Q: What does GGA-PBE give for HfSiC2 (P3m1, trigonal) (remark: without LO-TO splitting)?
A: The maximum zone-center phonon frequency (no LO-TO splitting) is 803 cm⁻¹.